[r²SCAN] ScAuSi [Pnma, #62]: absorption cross section per unit volume of a small sphere in water from 400 to 700 nm = 12 μm²/μm³, absorption cross section per unit volume of a small sphere in water from 700 to 1350 nm = 3.4 μm²/μm³
[r²SCAN] Li2Hg2In [P4/mbm, #127]: absorption cross section per unit volume of a small sphere in water from 400 to 700 nm = 14 μm²/μm³, absorption cross section per unit volume of a small sphere in water from 700 to 1350 nm = 2.0 μm²/μm³
[r2SCAN+rVV10] AgSb4Te7 [P-3m1]: absorption cross section per unit volume of a small sphere in water from 400 to 700 nm = 7.3 μm²/μm³, absorption cross section per unit volume of a small sphere in water from 700 to 1350 nm = 1.9 μm²/μm³
[r²SCAN] Mg2Ir3Zn3 [Amm2, #38]: absorption cross section per unit volume of a small sphere in water from 400 to 700 nm = 21 μm²/μm³, absorption cross section per unit volume of a small sphere in water from 700 to 1350 nm = 5.7 μm²/μm³
[r²SCAN] Y6Ga2S3 [C2/m, #12]: absorption cross section per unit volume of a small sphere in water from 400 to 700 nm = 24 μm²/μm³, absorption cross section per unit volume of a small sphere in water from 700 to 1350 nm = 8.4 μm²/μm³
[r2SCAN+U+rVV10] NiI2F2 [Cmmm]: absorption cross section per unit volume of a small sphere in water from 400 to 700 nm = 22 μm²/μm³, absorption cross section per unit volume of a small sphere in water from 700 to 1350 nm = 10 μm²/μm³
[r²SCAN] Zn2GaAl6 [C2/m, #12]: absorption cross section per unit volume of a small sphere in water from 400 to 700 nm = 2.5 μm²/μm³, absorption cross section per unit volume of a small sphere in water from 700 to 1350 nm = 0.76 μm²/μm³
[r²SCAN] Nb2Rh3Pt3 [Pmmm, #47]: absorption cross section per unit volume of a small sphere in water from 400 to 700 nm = 6.1 μm²/μm³, absorption cross section per unit volume of a small sphere in water from 700 to 1350 nm = 2.6 μm²/μm³
[r²SCAN] Nb12MoIn3 [Pmmm, #47]: absorption cross section per unit volume of a small sphere in water from 400 to 700 nm = 12 μm²/μm³, absorption cross section per unit volume of a small sphere in water from 700 to 1350 nm = 3.5 μm²/μm³
[r²SCAN] Sr2Ag6Zn3 [R-3c]: absorption cross section per unit volume of a small sphere in water from 400 to 700 nm = 25 μm²/μm³, absorption cross section per unit volume of a small sphere in water from 700 to 1350 nm = 4.1 μm²/μm³
[r2SCAN+rVV10] Pt2Te3 [R-3c]: absorption cross section per unit volume of a small sphere in water from 400 to 700 nm = 16 μm²/μm³, absorption cross section per unit volume of a small sphere in water from 700 to 1350 nm = 6.2 μm²/μm³
[r2SCAN+U] Ba2V2O5 [P4/mmm]: absorption cross section per unit volume of a small sphere in water from 400 to 700 nm = 4.1 μm²/μm³, absorption cross section per unit volume of a small sphere in water from 700 to 1350 nm = 5.4 μm²/μm³
[r²SCAN] MgNiRuSi [F-43m, #216]: absorption cross section per unit volume of a small sphere in water from 400 to 700 nm = 18 μm²/μm³, absorption cross section per unit volume of a small sphere in water from 700 to 1350 nm = 6.5 μm²/μm³
[r²SCAN] YSc3Rh2 [Pmc21]: absorption cross section per unit volume of a small sphere in water from 400 to 700 nm = 15 μm²/μm³, absorption cross section per unit volume of a small sphere in water from 700 to 1350 nm = 5.5 μm²/μm³
[r²SCAN] La2Ni3PdGa4 [P-4m2]: absorption cross section per unit volume of a small sphere in water from 400 to 700 nm = 21 μm²/μm³, absorption cross section per unit volume of a small sphere in water from 700 to 1350 nm = 5.8 μm²/μm³
[r²SCAN] BaPd9Ge2 [I41/amd, #141]: absorption cross section per unit volume of a small sphere in water from 400 to 700 nm = 16 μm²/μm³, absorption cross section per unit volume of a small sphere in water from 700 to 1350 nm = 4.8 μm²/μm³